DFT results

When YbRu2Ge2 in I4/mmm is calculated with r²SCAN, the product of resistivity and electron mean free path along the least favourable axis is 26.3 ×10⁻¹⁶ Ω m². We ran r²SCAN on CaBe2(PO4)2 in P2_1/c, no. 14 and found that its energy separation between the two highest valence bands is 0.00 eV. We ran r2SCAN+rVV10 shifted to the HSE06 gap on trigonal elemental selenium in P3_121, no. 152 and found that its calculated blueshift of the absorption onset from the bandgap is 0.16 eV, its direct optical absorption onset E_onset at 10 μm⁻¹ is 2.09 eV, its α at 589 nm (direct transitions only) is 11 per μm and its maximum theoretical PV efficiency for a 0.5-micrometer-thick absorber (direct absorption only) is 24.9 %. When Mg3Ag2Ga4Al2 in P-3m1 is calculated with r²SCAN, the bare plasma frequency ω_pl is 5.13 eV, the RMS Fermi velocity is 9.38 ×10⁵ m/s, the ρ·λ is 18.6 ×10⁻¹⁶ Ω m², the minimum plasma frequency is 3.58 eV, the plasma frequency along the direction where it is highest is 5.75 eV and the best-axis ρλ is 15.2 ×10⁻¹⁶ Ω m².